Simulation summary

1. Sr2IrZn (R3m, rhombohedral): r2SCAN+rVV10 energy per unit area required to peel a layer from the bulk 36.2 meV Å⁻², energy cost per atom of exfoliating a layer 146 meV atom⁻¹, monolayer DOS at EF 0.72 per eV per atom, monolayer work function 3.02 eV, monolayer thickness excluding van der Waals radii 3.85 Å
2. CH3KO4S (P21/c): r2SCAN+rVV10 energy per unit area required to peel a layer from the bulk 15.7 meV Å⁻², energy cost per atom of exfoliating a layer 20 meV atom⁻¹, monolayer IP 5.92 eV, electron affinity (EA) of a single layer 0.21 eV
3. Nb3TeBr3Cl4 (P3m1, trigonal): r2SCAN+rVV10 energy per unit area required to peel a layer from the bulk 12.7 meV Å⁻², energy cost per atom of exfoliating a layer 50 meV atom⁻¹, exfoliation energy from a more stable stacking 13.1 meV Å⁻², vacuum level difference between the two sides of the monolayer 0.10 eV
4. Ag2As2Se5 (C2/m, monoclinic): r2SCAN+rVV10 energy per unit area required to peel a layer from the bulk 20.5 meV Å⁻², energy cost per atom of exfoliating a layer 56 meV atom⁻¹, monolayer DOS at EF 0.36 per eV per atom, monolayer work function 5.32 eV, monolayer thickness excluding van der Waals radii 6.65 Å
5. CaBi2Se4 (R-3m, rhombohedral): r2SCAN+rVV10 energy per unit area required to peel a layer from the bulk 17.9 meV Å⁻², energy cost per atom of exfoliating a layer 38 meV atom⁻¹, monolayer IP 6.31 eV
6. Ag2RhCl6 (R-3, rhombohedral): r2SCAN+rVV10 energy per unit area required to peel a layer from the bulk 15.4 meV Å⁻², energy cost per atom of exfoliating a layer 63 meV atom⁻¹, monolayer DOS at EF 1.01 per eV per atom, monolayer work function 6.91 eV
7. Pt2RhTe6 (P-31m, trigonal): r2SCAN+rVV10 energy per unit area required to peel a layer from the bulk 38.1 meV Å⁻², energy cost per atom of exfoliating a layer 177 meV atom⁻¹, monolayer DOS at EF 0.27 per eV per atom, monolayer work function 5.11 eV, monolayer thickness excluding van der Waals radii 2.91 Å
8. SnBi (P4/nmm, tetragonal): r2SCAN+rVV10 energy per unit area required to peel a layer from the bulk 34.5 meV Å⁻², energy cost per atom of exfoliating a layer 237 meV atom⁻¹, monolayer DOS at EF 0.33 per eV per atom, monolayer work function 3.75 eV, monolayer thickness excluding van der Waals radii 3.42 Å
9. LiInSn2Cl6 (R3, rhombohedral): r2SCAN+rVV10 energy per unit area required to peel a layer from the bulk 14.3 meV Å⁻², energy cost per atom of exfoliating a layer 58 meV atom⁻¹, vacuum level difference between the two sides of the monolayer 0.23 eV
10. C5H2N2O6U (C2/c, monoclinic): r2SCAN+rVV10 energy per unit area required to peel a layer from the bulk 13.2 meV Å⁻², energy cost per atom of exfoliating a layer 38 meV atom⁻¹, monolayer IP 7.57 eV
11. RhBi2 (C2/m, monoclinic): r2SCAN+rVV10 energy per unit area required to peel a layer from the bulk 43.9 meV Å⁻², energy cost per atom of exfoliating a layer 177 meV atom⁻¹, monolayer DOS at EF 0.47 per eV per atom, monolayer work function 3.82 eV, monolayer thickness excluding van der Waals radii 3.83 Å
12. PdF2 (P21/c): r2SCAN+rVV10 energy per unit area required to peel a layer from the bulk 23.9 meV Å⁻², energy cost per atom of exfoliating a layer 84 meV atom⁻¹, monolayer IP 7.40 eV, electron affinity (EA) of a single layer 6.07 eV
13. CeBiNSe2 (P4/nmm, tetragonal): r2SCAN+rVV10 energy per unit area required to peel a layer from the bulk 33.6 meV Å⁻², energy cost per atom of exfoliating a layer 55 meV atom⁻¹, monolayer IP 5.24 eV, electron affinity (EA) of a single layer 4.23 eV
14. Ba6IrPd (C2/m, monoclinic): r2SCAN+rVV10 energy per unit area required to peel a layer from the bulk 36.2 meV Å⁻², energy cost per atom of exfoliating a layer 258 meV atom⁻¹, monolayer DOS at EF 0.71 per eV per atom, monolayer work function 2.37 eV, monolayer thickness excluding van der Waals radii 4.17 Å
15. Ti3TaS8 (R-3m, rhombohedral): r2SCAN+rVV10 energy per unit area required to peel a layer from the bulk 19.9 meV Å⁻², energy cost per atom of exfoliating a layer 67 meV atom⁻¹, exfoliation energy from a more stable stacking 22.4 meV Å⁻², monolayer DOS at EF 0.44 per eV per atom, monolayer work function 5.61 eV
16. Bi5O7F (P-1, triclinic): r2SCAN+rVV10 energy per unit area required to peel a layer from the bulk 23.2 meV Å⁻², energy cost per atom of exfoliating a layer 47 meV atom⁻¹, monolayer IP 4.79 eV
17. C11H10Cu2I2N2S (P-1, triclinic): r2SCAN+rVV10 energy per unit area required to peel a layer from the bulk 17.6 meV Å⁻², energy cost per atom of exfoliating a layer 28 meV atom⁻¹, monolayer IP 3.98 eV
18. NbWS4 (Pm, monoclinic): r2SCAN+rVV10 energy per unit area required to peel a layer from the bulk 24.8 meV Å⁻², energy cost per atom of exfoliating a layer 76 meV atom⁻¹, monolayer DOS at EF 0.37 per eV per atom, monolayer work function 6.09 eV, monolayer thickness excluding van der Waals radii 3.13 Å
19. B2S2O9 (C2, monoclinic): r2SCAN+rVV10 energy per unit area required to peel a layer from the bulk 14.9 meV Å⁻², energy cost per atom of exfoliating a layer 18 meV atom⁻¹, monolayer IP 9.96 eV, electron affinity (EA) of a single layer 1.97 eV
20. InGeAsS (P3m1, trigonal): r2SCAN+rVV10 energy per unit area required to peel a layer from the bulk 16.1 meV Å⁻², energy cost per atom of exfoliating a layer 51 meV atom⁻¹, exfoliation energy from a more stable stacking 16.6 meV Å⁻², vacuum level difference between the two sides of the monolayer 0.17 eV, monolayer thickness excluding van der Waals radii 4.94 Å
21. UHSeBr (R3m): r2SCAN+rVV10 energy per unit area required to peel a layer from the bulk 18.6 meV Å⁻², energy cost per atom of exfoliating a layer 60 meV atom⁻¹, exfoliation energy from a more stable stacking 18.9 meV Å⁻², vacuum level difference between the two sides of the monolayer 1.11 eV, M_tot (monolayer) 2 μB per formula unit
22. Hf2AsSe6 (C2/m, monoclinic): r2SCAN+rVV10 energy per unit area required to peel a layer from the bulk 17.3 meV Å⁻², energy cost per atom of exfoliating a layer 69 meV atom⁻¹, exfoliation energy from a more stable stacking 19.1 meV Å⁻², monolayer DOS at EF 0.29 per eV per atom, monolayer work function 6.03 eV
23. GeSb (R-3m): r2SCAN+rVV10 energy per unit area required to peel a layer from the bulk 19.0 meV Å⁻², energy cost per atom of exfoliating a layer 68 meV atom⁻¹, monolayer IP 5.10 eV
24. BaAu2F12 (P-4m2, tetragonal): r2SCAN+rVV10 energy per unit area required to peel a layer from the bulk 9.5 meV Å⁻², energy cost per atom of exfoliating a layer 24 meV atom⁻¹, exfoliation energy without layer relaxation 11.8 meV Å⁻², monolayer IP 10.48 eV